{"compound": "MgScCuTe3", "space_group": "P21/m, monoclinic", "method": "r2SCAN meta-GGA", "mean distance from the Mg site to its 10 nearest neighbours [Å]": 3.235}